First-principles data

Crystal	Space group	Theory	Formation energy per atom [eV per atom]
Bi4 Se1 Te1	P-3m1	PET-OMat-S (machine-learned potential)	-0.14
Sb4S3Te3	C2/m	DFT (PBEsol)	-0.17
Pt3Pd2	C2/m	PET-OMAD-S (machine-learned potential)	-0.04
ZrNBr	Pmmn	PBE+D3(BJ)	-1.78